Crystal	Space group	Theory	Remark	Bulk modulus [GPa]
In4GaAsBi4	R3m	PET-OMat-S (machine-learned potential)	-	33
CuAgIn4	P4/mmm	HSEsol	-	67
Ra₂Ba₃SrSe₆	Cm	PBEsol	doubtful: it relaxed to a cell whose proportions differ from the given one's by over 8%	40
Zr₂AgAl	I4/mmm	PET-MAD-S 1.6 (machine-learned potential)	-	104
Ca₂Zn₃O₅	R-3m	PET-MAD-S 1.6 (machine-learned potential)	-	143
Ca₆HfSe₅S₃	Fmm2	PBEsol	-	49
NaAg₂AlCl₆	R3	PBEsol	-	34
TiAg₂	P4/nmm	PET-MAD-S 1.6 (machine-learned potential)	-	104